compound & space group & case & functional & result \\
\hline
orthorhombic K$_{2}$SiAs$_{2}$ & Ibam & Se-on-As substitution, 1-in-12 replacement & HSE & calculated HOMO-LUMO energy gap ΔE$_{HL}$ 0.865 eV; net spin magnetic moment per cell 1 μB; highest spin moment of any atom 0.194 μB \\
monoclinic In$_{3}$Ga$_{4}$AsSb$_{6}$ & Cm & - & r2SCAN+rVV10 & calculated HOMO-LUMO energy gap ΔE$_{HL}$ 0.000 eV \\
ZrPdSi & Pnma & Cu substituting for Pd, 12.5% Cu & r2SCAN+rVV10 & calculated HOMO-LUMO energy gap ΔE$_{HL}$ 0.000 eV \\
CaH2O2 & P-3m1 & neutral H vacancy, 70-atom cell & HSE & calculated HOMO-LUMO energy gap ΔE$_{HL}$ 3.134 eV; net spin magnetic moment per cell 1 μB; highest spin moment of any atom 0.735 μB \\
tetragonal Cs$_{2}$AuBr$_{7}$ & I4/mmm & neutral Br self-interstitial, periodic cell with 30 atoms & r²SCAN & calculated HOMO-LUMO energy gap ΔE$_{HL}$ 0.000 eV \\
triclinic CdIn$_{5}$Ga$_{2}$As$_{6}$Sb$_{2}$ & P1 & short dopant–dopant distance & HSE & calculated HOMO-LUMO energy gap ΔE$_{HL}$ 0.000 eV \\
trigonal InGa$_{2}$AlP$_{4}$ & P3m1 & neutral missing Ga atom (site 1 of 2), periodic cell with 32 atoms & LDA & calculated HOMO-LUMO energy gap ΔE$_{HL}$ 0.000 eV \\
monoclinic In$_{2}$Si$_{2}$O$_{7}$ & C2/m & Mn-on-In substitution, 1-in-6 replacement & GGA-PBEsol & calculated HOMO-LUMO energy gap ΔE$_{HL}$ 0.746 eV \\